When RbAu(110)/Bi12GeO20(110) is calculated with r2SCAN+rVV10, the work of separation per unit area is 0.995 J/m², the d_min (film–substrate) is 2.62 angstrom and the dipole-induced potential shift at the interface is -1.39 eV.

When Pt(100)/PtGeSe(010) is calculated with r2SCAN+rVV10 (remark: this method failed a lab check: work of separation), the work of separation per unit area is 2.21 J/m².

We ran r2SCAN+rVV10 on the Pb(111)/La-terminated La2SiO5(010) interface (remark: this method failed a lab check: a work of adhesion's change between two substrates) and found that its interface separation energy is 0.530 J/m², its W_adh (upper limit 2 × metal surface energy) is 0.527 J/m² and its contact angle θ is 82.4 degrees.

We ran r2SCAN+rVV10 on Pmmn RuB2(001) on P21/c La2SiO5(10-1) (remark: this method failed a lab check: work of separation) and found that its work of separation per unit area is 1.26 J/m².

We ran r2SCAN+rVV10 on Li(100)/TmAu(100), coincidence cell 4 and found that its work of separation per unit area is 2.28 J/m², its d_min (film–substrate) is 2.76 angstrom and its Φ(Li) − Φ(TmAu) is -1.50 eV.

When P63/mmc Tc(10-11) on Fm-3m Cu(111), fit 4 is calculated with r2SCAN+rVV10, the work of separation per unit area is 4.15 J/m², the d_min (film–substrate) is 2.46 angstrom and the Φ(Tc) − Φ(Cu) is -0.0503 eV.

When AlInN2(010) [wurtzite (10-10)]/Cr2O3(01-12) is calculated with r2SCAN+rVV10, the work of separation per unit area is 1.39 J/m², the d_min (film–substrate) is 2.10 angstrom and the dipole-induced potential shift at the interface is -0.582 eV.

When NdPt2(100)/Cu(100) is calculated with r2SCAN+rVV10, the work of separation per unit area is 2.99 J/m², the d_min (film–substrate) is 2.51 angstrom and the Φ(NdPt2) − Φ(Cu) is -0.322 eV.

When P6/mmm NbB2(10-11) on R-3m GeSb2Te4(0001) is calculated with r2SCAN+rVV10 (remark: this method failed a lab check: work of separation), the work of separation per unit area is 0.728 J/m².

We ran r2SCAN+rVV10 on Al5C3N(0001)/K3As(0001) and found that its work of separation per unit area is 0.274 J/m², its d_min (film–substrate) is 3.44 angstrom and its dipole-induced potential shift at the interface is 0.448 eV.

When CaF2(111)/Lu2Si2O7(110) is calculated with r2SCAN+rVV10, the work of separation per unit area is 1.26 J/m², the d_min (film–substrate) is 2.13 angstrom and the dipole-induced potential shift at the interface is -0.769 eV.

We ran r2SCAN+rVV10 on Cu6Sn5(100)/Ru(0001) and found that its work of separation per unit area is 3.18 J/m², its d_min (film–substrate) is 2.50 angstrom and its Φ(Cu6Sn5) − Φ(Ru) is -0.575 eV.

We ran r2SCAN+rVV10 on MgF2(100)/AlP(110) and found that its work of separation per unit area is 1.01 J/m², its d_min (film–substrate) is 1.78 angstrom and its dipole-induced potential shift at the interface is -0.907 eV.

We ran r2SCAN+rVV10 on CaF2(111)/YCuS2(001) and found that its work of separation per unit area is 0.360 J/m², its d_min (film–substrate) is 2.05 angstrom and its dipole-induced potential shift at the interface is -0.284 eV.

When RbBr(110)/hexagonal CdSe(11-20) is calculated with r2SCAN+rVV10, the work of separation per unit area is 0.269 J/m², the d_min (film–substrate) is 2.73 angstrom and the dipole-induced potential shift at the interface is -1.28 eV.

We ran r2SCAN+rVV10 on Sr3SnO(100)/Ru7B3(10-10), coincidence cell 2 and found that its work of separation per unit area is 2.34 J/m², its d_min (film–substrate) is 2.40 angstrom and its Φ(Sr3SnO) − Φ(Ru7B3) is -1.46 eV.

When Sr(10-10)/InP(111)A, coincidence cell 2 is calculated with r2SCAN+rVV10 (remark: this method failed a lab check: work of separation), the work of separation per unit area is 2.13 J/m².

We ran r2SCAN+rVV10 on F-43m AlAs(110) on Pbam PbZrO3(001) and found that its work of separation per unit area is 1.20 J/m², its d_min (film–substrate) is 1.77 angstrom and its dipole-induced potential shift at the interface is 2.42 eV.

We ran r2SCAN+rVV10 on I4/mcm Nb5Si3(110) on Im-3m W(110) and found that its work of separation per unit area is 5.07 J/m², its d_min (film–substrate) is 2.57 angstrom and its Φ(Nb5Si3) − Φ(W) is -0.949 eV.

We ran r2SCAN+rVV10 on LaSb(100)/cubic TaN(100) and found that its work of separation per unit area is 1.17 J/m², its d_min (film–substrate) is 2.69 angstrom and its Φ(LaSb) − Φ(TaN) is 0.765 eV.

When LaLuO3(100)/NaHoS2(10-14) is calculated with r2SCAN+rVV10, the work of separation per unit area is 1.06 J/m², the d_min (film–substrate) is 2.15 angstrom and the dipole-induced potential shift at the interface is -0.367 eV.

We ran r2SCAN+rVV10 on P42/mnm MoO2(100) on Fm-3m GeTe(111) (remark: this method failed a lab check: work of separation) and found that its work of separation per unit area is 0.483 J/m².

We ran r2SCAN+rVV10 on Ta(110)/BiInO3(100) (remark: this method failed a lab check: work of separation) and found that its work of separation per unit area is 3.94 J/m².

When MoSi2(101)/LaAsTe(001) is calculated with r2SCAN+rVV10 (remark: this method failed a lab check: work of separation), the work of separation per unit area is 1.29 J/m².